Calculations on HI adsorbed on Si-terminated tetragonal MoSi2(112) precovered with 6.5 I per nm² (1.24 nm² cell) with rev-vdW-DF2 (remark: the surface itself rearranges; the layer has a lower arrangement that the search missed) yield an I–H bond length in the adsorbate of 1.65 Å.